(101) surface of α-cristobalite SiO<sub>2</sub> with 4.9 Q³ silanols per nm², reaction O-H* + BCl3 + NMe3 → O-BCl2* + NMe3·HCl (first ligand exchange), computational cell spanning 1.63 nm^2 / HSE06-D3(BJ)//r2SCAN+rVV10 / calculated HOMO–LUMO gap of the thin slab before reaction (including surface states): 7.75 eV / pre-reaction HOMO level of the slab relative to E<sub>vac</sub>: -9.19 eV / position of the initial slab's lowest empty electronic state relative to E<sub>vac</sub>: -1.44 eV